Computed values

Calculations on ZrOsAs (P31m) with MS-B86bl (remark: doubtful: the cell's symmetry or starting geometry may have kept it from a lower structure) yield a DOS within ~0.4 eV of EF of 0.475 states/eV per atom.
Calculations on the ZnV2O6(110) surface (Amm2, #38) (7.4 Å film) with GGA-PBEsol yield an ionization potential of 7.65 eV.